Calculated properties

Zn₆As₂PBr₃ in P1, triclinic; DFT (LDA) (remark: doubtful: it includes the strain energy of another functional's geometry); energy of mixing from Zn2AsBr and Zn2PBr in the P2 structure -2.973 meV/atom